| crystal | symmetry | case | functional | result | experimental value |
|---|---|---|---|---|---|
| VS | #187 | - | DFT (LDA) | density of states within about 0.2 eV of the Fermi energy 0.702 states/eV per atom; average electron speed at the Fermi level 3.685 10⁵ m/s | - |
| 4H-ZnS | #186 | at 7.5 gigapascals | evGW@r2SCAN | computed Eg (direct) 4.429 eV | ZnS (4H, P63mc) at ambient pressure: band gap 3.85 eV |
| InLi2Ca | #225 | at the lattice parameters of CaAu2In | DFT (r2SCAN) | EPC constant λ 0.505; electron MFP at room temperature 5.562 nm | - |
| Zr2TiS3H3I3 | Cm | on the lattice of Zr2TiS3H3Br3 | DD-r2SCANH | computed bandgap 1.9 eV | - |
| CdGeBi2 | I-42d | on the lattice of CdPbBi2 | OFR2 | density of states within about 0.2 eV of the Fermi energy 0.159 states/eV per atom | - |
| InCaAsO | #186 | - | SevenNet-0 (machine-learned potential) | E_f -1.4 eV per atom | - |
| ZrKCs2OH5 | #107 | uniaxial strain ε = +0.5% along [100] | DFT (r2SCAN) | static dielectric constant 10 | - |
| AlMnW | #107 | at the lattice parameters of CrMnAl | DFT-PBEsol | density of states within about 0.2 eV of the Fermi energy 0.393 states/eV per atom; average electron speed at the Fermi level 3.807 10⁵ m/s | - |